At the transition-state theory on RPBE with PBEsol's prefactor level, a single Rh adatom at an A-type step on Rh(111) with Ru in every other edge site (remark: the same calculation in r2SCAN+rVV10 missed its lab check on barriers; the slab's magnetism may be an artefact; the added element's arrangement is assumed; the prefactor is assumed, and may be tenfold off) shows a step-down rate per path via exchange with a step-edge atom at 25 °C of 320000 s⁻¹, a step-down rate per path via exchange with a step-edge atom at 100 °C of 7.9e+06 s⁻¹, a step-down rate per path via exchange with a step-edge atom at 250 °C of 3e+08 s⁻¹ and a step-down rate per path via exchange with a step-edge atom at 400 °C of 2.3e+09 s⁻¹. According to transition-state theory on RPBE with r²SCAN+rVV10's prefactor, a single Ir adatom at an A step (with a square microfacet) of Cu(111) (remark: the same calculation in r2SCAN+rVV10 missed its lab check on barriers; the adatom is metastable, as it's lower once it enters or rearranges the surface; the prefactor is assumed, and may be tenfold off; only a scale, as the barrier is under 3 kT) has a step-down rate per path via exchange with a step-edge atom at 25 °C of 5.9e+11 s⁻¹, a step-down rate per path via exchange with a step-edge atom at 100 °C of 7.6e+11 s⁻¹, a step-down rate per path via exchange with a step-edge atom at 250 °C of 1e+12 s⁻¹ and a step-down rate per path via exchange with a step-edge atom at 400 °C of 1.2e+12 s⁻¹. At the transition-state theory on PBEsol with r²SCAN+rVV10's prefactor level, a single Ir adatom at a B-type step on Ir(111) with 50% In in the edge row, at every other site (remark: the same calculation in r2SCAN+rVV10 missed its lab check on barriers; the adatom is metastable, as it's lower once it enters or rearranges the surface; the added element's arrangement is assumed; the prefactor is assumed, and may be tenfold off) shows a step-down rate per path via exchange with a step-edge atom at 25 °C of 1.7e+06 s⁻¹, a step-down rate per path via exchange with a step-edge atom at 100 °C of 2.9e+07 s⁻¹, a step-down rate per path via exchange with a step-edge atom at 250 °C of 7.2e+08 s⁻¹ and a step-down rate per path via exchange with a step-edge atom at 400 °C of 4.3e+09 s⁻¹. At the transition-state theory on RPBE with PBEsol's prefactor level, a single Mo adatom at an A step (with a square microfacet) of Ru(0001) (remark: the same calculation in r2SCAN+rVV10 missed its lab check on barriers; the prefactor is assumed, and may be tenfold off) shows a step-down rate per path via exchange with a step-edge atom at 25 °C of 1.1e+06 s⁻¹, a step-down rate per path via exchange with a step-edge atom at 100 °C of 2.2e+07 s⁻¹, a step-down rate per path via exchange with a step-edge atom at 250 °C of 6.5e+08 s⁻¹ and a step-down rate per path via exchange with a step-edge atom at 400 °C of 4.3e+09 s⁻¹.